Calculated properties

compound  symmetry  case  functional  E<sub>form</sub> [eV atom⁻¹]
Sc<sub>2</sub>SiSe  #141  -  r²SCAN+rVV10  -1.34
CoTaTe<sub>2</sub>  #14  -  r²SCAN+rVV10  -0.30
Hf2Zr2O  P4/mmm  -  r²SCAN  -1.16
Pr3Co3Ga  Cmcm  no spin  r²SCAN  -0.03
Cu<sub>3</sub>PS<sub>4</sub>  #121  -  HSE  -0.40
Mg<sub>3</sub>Ni<sub>3</sub>MnO<sub>8</sub>  #166  -  r²SCAN+U  -2.11
Mn<sub>2</sub>SiB<sub>2</sub>  #127  -  r²SCAN  -0.28
La1 Mg1 O6 Ru1 Sr1  No. 7  -  r²SCAN  -2.69
Ni5O8  R-3m  -  HSE  -0.97
Ca2LaSbO6  P21  no spin  r²SCAN  -2.92
ordered Sr<sub>0.5</sub>Ca<sub>0.5</sub>O<sub>2</sub>  #123  -  r²SCAN  -2.06
Fe<sub>6</sub>Ge<sub>5</sub>  #12  -  r²SCAN  0.05
CoPd  #123  -  r²SCAN  0.06
TiCoP  #62  -  r²SCAN  -1.13
ReNi  #123  -  r²SCAN  0.10
cubic CaZrF<sub>6</sub>  -  -  r²SCAN  -4.11